formula; functional; remark; result
Σ97 (940)[001] symmetric tilt grain boundary in fcc Cu; DFT (r2SCAN); this method missed its lab check; "excess energy of the grain boundary per unit area 1.062 J m-2; excess volume per unit area 0.32 angstrom"
asymmetric 8.2° tilt grain boundary about [0001], (1 -2 1 0)/(3 -8 5 0) in hcp Ru; DFT (r2SCAN); "not checked against measurements; a lower structure may exist"; excess energy of the grain boundary per unit area 1.46 J m-2
Σ5 (430)/(100)[001] asymmetric tilt grain boundary in bcc W; DFT (r2SCAN); this method missed its lab check; "excess energy of the grain boundary per unit area 2.833 J m-2; excess volume per unit area 0.32 angstrom"
(30-34)[1-210] symmetric tilt GB in hcp Re; DFT (r2SCAN); "this method missed its lab check; may depend on the cell's size"; "excess energy of the grain boundary per unit area 1.47 J m-2; excess volume per unit area 0.07 angstrom"
Σ5 (310)[001] symmetric tilt grain boundary in fluorite CoSi2; RPBE; "not checked against measurements; may include another fault beside the boundary; a lower structure may exist"; excess energy of the grain boundary per unit area 1.019 J m-2
(11-21) boundary between twin-related grains of WC-type TaN; DFT (r2SCAN); not checked against measurements; "excess energy of the grain boundary per unit area 2.446 J m-2; excess volume per unit area 0.28 angstrom"
Σ31 (651)[-111] symmetric tilt grain boundary in fcc Ir; DFT (r2SCAN); this method missed its lab check; "excess energy of the grain boundary per unit area 1.796 J m-2; excess volume per unit area 0.33 angstrom"
the Σ25 (534)[11-2] symmetric tilt grain boundary in fcc Al; DFT (PBEsol); the same calculation in r2SCAN missed its lab check; excess energy of the grain boundary per unit area 0.525 J m-2
the Σ83 (735)[11-2] symmetric tilt grain boundary in fcc Ag; DFT (r2SCAN); this method missed its lab check; "excess energy of the grain boundary per unit area 0.548 J m-2; excess volume per unit area 0.33 angstrom"
(111) twin grain boundary of β-Ga2O3; hybrid DFT (HSE06); not checked against measurements; excess energy of the grain boundary per unit area 0.779 J m-2
Σ5 (310)[001] symmetric tilt grain boundary in C11b WSi2; DFT (r2SCAN); not checked against measurements; "excess energy of the grain boundary per unit area 1.528 J m-2; excess volume per unit area 0.27 angstrom"
the (-122) twin boundary in monoclinic HfO2; DFT (PBEsol); not checked against measurements; excess energy of the grain boundary per unit area 0.983 J m-2